First-principles data

polar orthorhombic (Pca21) Hf0.5Zr0.5O2, (011) film at -3% biaxial strain, one quasi-random Hf16Zr16O64 cell, uniform polarization reversal with the polar and spacer layers swapping roles by GGA-PBEsol (remark: the same calculation in r2SCAN+rVV10 missed its lab check; real films switch at far lower fields) -> homogeneous-switching coercive field from the path's steepest slope, forward 11.0 MV/cm, backward-switching intrinsic Ec, from the steepest gradient of the energy–polarization path 11.0 MV/cm
barium-doped Hf0.5Zr0.5O2 in the polar Pca2_1 phase, Ba on 3.12% of cation sites with compensating V_O on 1.56% of O sites, (001) film at 0% biaxial strain, one quasi-random Zr16Hf15BaO63 cell, uniform polarization reversal with oxygen crossing the cation planes, through Pbcm by GGA-PBEsol (remark: the same calculation in r2SCAN+rVV10 missed its lab check; real films switch at far lower fields) -> homogeneous-switching coercive field from the path's steepest slope, forward 18.0 MV/cm, backward-switching intrinsic Ec, from the steepest gradient of the energy–polarization path 16.9 MV/cm
polar Pca2₁ phase of ZrO2 with 3.12 cat.% V and N on 1.56% of anion sites, stress-free, one quasi-random Zr31VO63N cell, uniform polarization reversal through the tetragonal structure by LDA (remark: the same calculation in r2SCAN+rVV10 missed its lab check; real films switch at far lower fields) -> homogeneous-switching coercive field from the path's steepest slope, forward 9.8 MV/cm, backward-switching intrinsic Ec, from the steepest gradient of the energy–polarization path 11.6 MV/cm
Ca-Zr co-doped wurtzite GaN with 8.33% Ca and 8.33% Zr on the cation sites, (0001) film at +2% biaxial strain, one quasi-random Ga40Ca4Zr4N48 cell, uniform polarization reversal through the layered hexagonal structure by r²SCAN (remark: the same calculation in r2SCAN+rVV10 missed its lab check; real films switch at far lower fields) -> homogeneous-switching coercive field from the path's steepest slope, forward 28.5 MV/cm, backward-switching intrinsic Ec, from the steepest gradient of the energy–polarization path 27.8 MV/cm